{"compound": "OH-terminated 4H-SiC(0001), one OH per outermost Si atom", "system": "ordered monolayer of the aminosilane C12H29NSi (O-H* + R-SiMe2(NMe2) → O-SiMe2R* + HNMe2, R = octyl), grafting density 2.44 molecules/nm², 1 per simulation cell", "method": "r2SCAN+rVV10 on rev-vdW-DF2 geometries", "remark": "this kind of calculation missed its lab check; on the hexagonally stacked one of this polytype's two terraces; such changes were mostly too negative; the uncoated slab has two close forms, which differ in work function", "ΔΦ (vacuum level shift, no band bending) [eV]": -0.16}
{"compound": "elementary step RhCl(PF3)2* + * → Rh(PF3)2* + Cl* on Rh(100)", "method": "RPBE//rev-vdW-DF2", "remark": "this method puts whole depositions too far uphill; a bond is so stretched that an adsorbate may be little more than its pieces; a ligand is bound by another atom than usual", "reaction energy for separately adsorbed reactants and products [eV]": 0.02}
{"compound": "polar orthorhombic (Pca21) Hf0.5Zr0.5O2 with Y on 12.5% of the cation sites and Mo on 6.25% of the cation sites", "system": "stress-free, one quasi-random Hf13Zr13Y4Mo2O64 cell", "method": "DFT-HSE06", "remark": "not checked against measurements", "calculated bandgap (counting any defect levels) [eV]": 3.36}
{"compound": "H interstitial in amorphous In-Hf-O (In:Hf = 5:1)", "system": "mean value over the sites", "method": "DD-PBE0 + transition-state theory with r2SCAN prefactors", "remark": "a learned potential made the glass; not checked against measurements; in r2SCAN it would probably ionise first at some sites", "log10(rate/s⁻¹) at T = 100 °C, metal-bound H hopping to another metal by the lowest-barrier path, charge -1": 1.5, "log10(rate/s⁻¹) at T = 250 °C, metal-bound H hopping to another metal by the lowest-barrier path, charge -1": 4.9, "log10(rate/s⁻¹) at T = 400 °C, metal-bound H hopping to another metal by the lowest-barrier path, charge -1": 6.8}
{"compound": "aqueous [Au(C2H7NO)2(H2O)]³⁺", "system": "square planar, singlet, ligand bound by 1 alcohol OH and 2 amine N, protonated at alcohol O and coordinated alcohol O; ligand, in any protonation state: ethanolamine", "method": "ωB97M-V/SMD//B3LYP-D4 with no outer waters", "q_IAO(Au) [e]": 1.43, "mean intrinsic atomic orbital charge per ethanolamine ligand [e]": 0.71, "aqua ligand charge (IAO) [e]": 0.15, "IAO charge on the most positive H [e]": 0.466}
{"compound": "the reactant complex of the gas-phase protolysis NbH3F2 + H2 → NbH4F + HF", "system": "singlet", "method": "ωB97X-D3(BJ)", "distance between the Nb and F atoms whose bond is broken in the reaction [Å]": 1.85, "Mayer bond order of the Nb–F bond broken in the reaction": 0.96, "length of the H-H bond cleaved in the reaction [Å]": 0.77, "Mayer bond order of the hydrogen–hydrogen bond that breaks during the reaction": 0.89, "d(Nb–H) for the bond formed by the reaction [Å]": 2.45, "Mayer bond index of the Nb-H bond that the reaction creates": 0.10}
{"compound": "amorphous indium gallium zinc oxide with an atomic ratio of In:Ga:Zn = 1:1:2", "system": "Zn atom (bonded to 4 O; 3.48 Å from the defect) at an O vacancy holding one H (charge -1; as H on metal; the missing O was bonded to 1 Ga and 2 Zn; nearest metals Zn at 1.6 Å, Ga at 1.7 Å, Zn at 2.1 Å, Zn at 3.2 Å and Ga at 3.3 Å)", "method": "LAK on r2SCAN geometries", "remark": "such values missed their lab check; a learned potential made the glass; it may ionize in a larger cell; metals trap two of the electrons, and in HSE06 such forms are almost never as stable as charge +1", "⁶⁷Zn quadrupole coupling C_Q (eQV_zz/h) [MHz]": 14.1}
{"compound": "amorphous In-Ga-Zn oxide (In:Ga:Zn = 3:2:1)", "system": "O atom (bonded to 2 In and 1 Zn; 2.95 Å from the defect) at interstitial H (charge -1; as a hydroxyl; nearest metals In at 2.5 Å, In at 2.6 Å, Ga at 2.6 Å, In at 2.6 Å and In at 2.8 Å)", "method": "DFT-r2SCAN", "remark": "not checked against measurements; a learned potential made the glass; it may ionize in a larger cell; metals trap two of the electrons, and in HSE06 such forms are almost never as stable as charge +1; without the cell's charged background, about 0.2 eV higher per unit of positive charge; with the core hole its sign may differ", "O 1s binding energy shift in the initial-state approximation, relative to the O mean in the pristine film [eV]": -0.18, "defect-induced initial-state shift in the O 1s binding energy of the same atom [eV]": 0.04}
{"compound": "the aqueous conversion of [Ti(C2H5NO2)(OH)(H2O)4]²⁺ (octahedral, doublet, ligand bound by 1 carboxyl O, protonated at amine N) to [Ti(C2H4NO2)(H2O)4]²⁺ (octahedral, doublet, ligand bound by 1 amine N and 1 carboxyl O)", "system": "balanced by liquid water; ligand, in any protonation state: glycinate", "method": "r2SCAN-D4/SMD//B3LYP-D4 with no outer waters", "remark": "not checked against measurements", "ΔG° at 25 °C [kJ/mol]": 25.8}
{"compound": "zirconium(III) nitride (ZrN)", "space_group": "Fm-3m, cubic", "system": "Ca diffusing by the vacancy mechanism, substituting for Zr, as a complex with a vacant Zr site", "method": "PBEsol on r2SCAN geometries", "remark": "not checked against measurements; activation energies built on it missed their lab check", "migration energy for three-dimensional diffusion [eV]": 4.62, "E_saddle,max (solute hops) − E_min (solute–vacancy pair) [eV]": 3.41}
{"compound": "amorphous In-Ga mixed oxide with a molar In-to-Ga ratio of 1:1", "system": "O atom (bonded to 4 In; 3.98 Å from the defect) at interstitial H (charge -1; as a hydroxyl; nearest metals Ga at 2.3 Å, Ga at 2.6 Å, In at 2.6 Å, In at 2.9 Å and Ga at 3.1 Å)", "method": "LAK on r2SCAN geometries", "remark": "such values missed their lab check; a learned potential made the glass; metals trap two of the electrons, and in HSE06 such forms are almost never as stable as charge +1; includes a lasting rearrangement of the glass; the sign means little, as η is near 1", "¹⁷O C_Q [MHz]": -1.45}
{"compound": "aqueous cleavage of the Si-Si bond of Si(OSiH3)2(SiH3)-SiH3 (a cluster model of silicon under its native oxide) by F⁻", "system": "extra explicit waters: 3, etchant: 1 M, mechanism: associative", "method": "ωB97M-V/SMD//B3LYP-D4", "remark": "this method missed its lab check", "free-energy change at 25 °C on going from the isolated reactants to the third transition state (formation of the Si-O bond) [kJ/mol]": 55.0, "free-energy change for forming the third intermediate (cleaved bond, new group at the reaction centre) from the separated reactants at 25 °C [kJ/mol]": 52.7}
{"compound": "H interstitial in amorphous In-Mg-O (In:Mg = 5:1)", "system": "realization no. 3 of the 145-atom cell", "method": "DFT-r2SCAN", "remark": "a learned potential made the glass; not checked against measurements", "mean relative energy of all O-site configurations vs. the lowest-energy structure found, charge +1 [eV]": 0.85, "standard deviation of the energy distribution over all O sites, +1 charge state [eV]": 0.40}
{"compound": "gas-phase ion-pair formation e⁻ + MgCp(CF3) → Mg(CF3)⁺ + Cp⁻ + e⁻", "method": "PBE0-D3(BJ)//ωB97X-D3(BJ)", "remark": "not checked against measurements", "thermodynamic threshold (T = 0 K) [eV]": 9.33}
{"compound": "elemental ruthenium (Ru)", "space_group": "P6_3/mmc, hexagonal", "system": "cleavage fracture on a (0001) plane decorated with Zr_Ru substitutional defects, Zr coverage 3.95 atoms nm⁻² or 1 per 4 primitive 1×1 cells, no net cell charge, cleavage through a 2.13 Å interlayer gap", "method": "DFT-r2SCAN", "remark": "not checked against measurements", "relaxed W_sep (total for the two surfaces) [J/m^2]": 5.12}
{"compound": "alpha-aluminum(III) oxide", "system": "Mo_Al, charge +1, spin 1, about C1 symmetry, nucleus: Al with 6 O at 1.83 to 1.99 Å, 3.54 Å from the atom with the most spin, mean of 2 alike", "method": "DFT-HSE06", "remark": "the isotropic part lacks core polarization", "isotropic ²⁷Al HFCC [MHz]": 6.08, "²⁷Al dipolar hyperfine coupling b (A∥ = a_iso + 2b) [MHz]": 0.82}
{"compound": "clean Al(111) single-crystal surface", "system": "ordered monolayer of the phosphonic acid C6H2F5O3P (R-PO(OH)2 → RPO3H* + ½ H2, R = pentafluorophenyl), grafting density 3.63 molecules/nm², 2 per simulation cell", "method": "BEEF-vdW on rev-vdW-DF2 geometries", "remark": "this kind of calculation missed its lab check; such changes were mostly too negative; a thicker slab binds a little more weakly", "work function change upon coating [eV]": -0.13}
{"compound": "reaction IrF6* → IrF5* + F* on Si-terminated IrSi(011) (axes b < a < c) precovered with 3.8 N(CH3)2 per nm²", "system": "1.57 nm² surface supercell", "method": "r2SCAN+rVV10//rev-vdW-DF2", "remark": "the same calculation in rev-vdW-DF2 missed its lab check on clean surfaces' barriers; the layer rearranges into a higher form than its reference, and a lower one may exist; any barrier to entering the layer is left out", "TS energy vs. gas-phase reactant [eV]": -4.81}
{"compound": "YAG (yttrium aluminium garnet)", "space_group": "Ia-3d, cubic", "system": "Be_Y", "method": "DD-RSH-CAM", "remark": "this method missed its lab check on levels", "FWHM at 300 K of the luminescence from electron capture by a centre of charge 0 [eV]": 0.84}
{"compound": "amorphous In-Zn mixed oxide with a molar In-to-Zn ratio of 1:5", "system": "In atom (bonded to 6 O at 2.11 to 2.44 Å), non-defective cell, melt-quench realization 6", "method": "r2SCAN with semicore states", "remark": "such values missed their lab check, which had only other elements; a learned potential made the glass", "¹¹⁵In quadrupolar coupling constant C_Q [MHz]": 356}
{"compound": "TiAl3", "space_group": "I4/mmm", "system": "Sc migration by the vacancy mechanism, on Al's site, paired with a vacancy of Al", "method": "optB86b-vdW on r2SCAN geometries", "remark": "not checked against measurements; the host rearranges differently round the pair and the lone vacancy; in the lowest pair an atom of Ti has filled the Al vacancy and left its own site empty", "solute–vacancy binding energy (positive = attractive) [eV]": 0.78}
{"compound": "aminated monoclinic HfO2(001) (bridging NH2: 3.8 nm⁻², bridging OH: 3.8 nm⁻²)", "system": "C atom (in C5HF6O2; bonded to H and 2 C) of reacted hexafluoroacetylacetone (enol) (split into C5HF6O2 (on Hf) and H (on O)), adsorbed at an areal density of 0.95/nm²", "method": "HSE06 ΔSCF on r2SCAN+rVV10 geometries", "remark": "its lab check passed, but had no case like this; the surface is metastable, as it has a lower form; other products may be lower", "BE(C 1s) relative to E_vac of the surface prior to adsorption (single-line experimental calibration) [eV]": 289.29}
{"compound": "wurtzite AlN", "space_group": "P63mc", "system": "O on N's site next to interstitial H, net spin 1 μB at charge +1 and 0 μB at charge 0", "method": "HISS", "remark": "one charge is never the lowest (negative U)", "offset ΔQ of the potential energy curve minima for charge states +1 and 0 [amu^½ Å]": 1.58, "ΔR_max between charge states +1 and 0 [Å]": 0.34}
{"compound": "amorphous indium gallium zinc oxide with an atomic ratio of In:Ga:Zn = 3:1:1", "system": "H atom (neighbours In at 1.72 Å (which has 4 O), In at 2.18 Å (4 O); nearest O at 2.11 and 2.61 Å) at an O vacancy with one H 2.4 Å away (charge 0; as H on metal; the missing O was bonded to 3 In and 1 Ga; the metals nearest to the vacant site are Ga at 1.6 Å, In at 2.3 Å, In at 2.5 Å, In at 3.6 Å and Ga at 3.8 Å)", "method": "DFT-r2SCAN", "remark": "a learned potential made the glass; it may ionize in a larger cell; this form is never the stable one in HSE06", "Ns↑ − Ns↓ in the atom's PAW sphere [electrons]": 0.023}
{"compound": "platinum dialuminide (PtAl2)", "space_group": "Fm-3m, cubic", "system": "titanium impurity atoms dissolved, element-rich limits at μi = μi(pure element) or where a vacancy formation energy reaches zero, other compounds neglected", "method": "DFT-r2SCAN", "remark": "this method missed its lab check", "equilibrium activation energy Q for diffusion via Al vacancies in the Pt-rich limit, measured from its lowest-energy site [eV]": 2.07, "Q (V_Al mechanism, equilibrium, Al-rich, from the most stable site) [eV]": 3.52}
{"compound": "polar orthorhombic (Pca21) HfO2 with S on 6.25% of the anion sites", "system": "stress-free, Hf32O60S4 cell, single domain, axis 1 the long one and 3 along the polarization as counted from fluorite", "method": "DFT (LDA)", "remark": "not checked against measurements", "elastic constant C11 [GPa]": 390, "elastic constant C22 [GPa]": 353, "elastic constant C33 [GPa]": 343, "elastic constant C23 [GPa]": 135, "elastic constant C13 [GPa]": 126, "elastic constant C12 [GPa]": 192}
{"compound": "Si0.5Ge0.5(100)-(2×1), with one H on each dimer atom, then modified (added O: 1.6 per nm²)", "system": "recoil ejection of SiH from the surface, kick along the outward normal to the group SiH as a whole, which has 2 Si-Ge and 1 Si-O bonds to the surface and whose Si lies 1.36 Å below the highest atom, 1.22 nm² cell at 0 K", "method": "DFT-r2SCAN", "average Si-Ge bond length to the surface before the kick [Å]": 2.41, "silicon–oxygen bond length to the surface before the kick [Å]": 1.64, "intra-group Si-H bond length in the unkicked structure [Å]": 1.49, "initial net Bader charge of the group [e]": 1.08, "mean Bader charge ⟨q_O⟩ of its bonding partners before the recoil [e]": -1.63}
{"compound": "Si(100)-(2×1):F with one F per dimer Si atom", "system": "one impact of a neutral 50 eV Ar atom, incidence at 55° to the normal, projectile path 1.84 Å from F raised 1.5 Å above the top and 1.23 Å from F raised 1.5 Å above the top, 0 K slab, depths from the highest atom of the host, negative above it", "method": "r2SCAN molecular dynamics", "remark": "one trajectory, not a mean", "ΔE_pot at 421.3 fs [eV]": 22.25, "ΔE_pot at 463.3 fs [eV]": 21.16, "ΔE_pot at 505.3 fs [eV]": 19.40}
{"compound": "gallium mononitride (GaN)", "system": "nearest-neighbor N_i–In_Ga pair, total magnetic moment 1 μB for q = 0 and 0 μB for q = -1", "method": "DFT-r2SCAN", "remark": "the pair isn't bound at some charges; such energies were too low in their lab check", "optical ionization energy (vertical) for electron detrapping from charge -1 [eV]": 1.09, "vertical emission energy for recombination of a valence band hole with the defect in charge state -1 [eV]": 1.28}
{"compound": "zinc monoxide (ZnO)", "system": "nearest-neighbor Li_Zn–Ag_Zn pair, charge 0, spin 1, about Cs symmetry, nucleus: Zn with 4 O at 1.92 to 2.01 Å, 3.34 Å from the atom with the most spin, mean of 2 alike", "method": "r2SCAN on HSE06 geometries", "net unpaired spin inside the atomic Voronoi polyhedron [electrons]": 0.008}
{"compound": "gallium monoarsenide (GaAs)", "system": "nearest-neighbor V_Ga–Sn_Ga pair, charge -1, spin 1/2, about C1 symmetry, nucleus: As with 4 Ga at 2.45 to 2.48 Å, 4.07 Å from the atom with the most spin, the lower in isotropic coupling's size of 2 such", "method": "PBEsol on HSE06 geometries", "remark": "probably depends on the cell's size; sensitive to the k-mesh; the isotropic part lacks core polarization; in a test radical the isotropic part was over 25% off the all-electron value", "A_iso(⁷⁵As) [MHz]": 14.9, "axial hyperfine interaction parameter b for ⁷⁵As (where A∥ = a + 2b) [MHz]": 13.0}
{"compound": "amorphous indium gallium zinc oxide with an atomic ratio of In:Ga:Zn = 2:1:1", "system": "O atom (bonded to 3 In and 1 Zn; 2.80 Å from the defect) at an O vacancy with one H 2.6 Å away (charge -1; as H on metal; the missing O was bonded to 3 In; the metals nearest to the vacant site are In at 1.7 Å, In at 1.8 Å, In at 2.3 Å, In at 3.1 Å and Ga at 3.4 Å)", "method": "HSE06 on r2SCAN geometries", "remark": "such values missed their lab check; a learned potential made the glass; it may ionize in a larger cell; metals trap two of the electrons, and in HSE06 such forms are almost never as stable as charge +1; the sign means little, as η is near 1", "¹⁷O C_Q [MHz]": -1.24}